Simulation summary

r²SCAN ΔSCF on r²SCAN+rVV10 geometries run on clean (111) surface of platinum, surface Pt atom (bonded to 9 Pt, and to O of the adsorbate; 0.1 Å above the adsorbate-free surface's top heavy atom; one of 3 alike) beside intact adsorbed RuO4, adsorption density 0.94 nm⁻² (remark: its lab check passed, but had no case like this) finished: Pt 4f7/2 binding energy (referenced to the Fermi level, calibrated to one measured line) = 71.36 eV, ΔBE(Pt 4f7/2) vs. the substrate peak = 0.30 eV, initial-state contribution to the substrate-referenced platinum 4f7/2 binding-energy shift = 0.20 eV, Pt 4f7/2 core-level shift from the substrate line (final-state part only) = 0.10 eV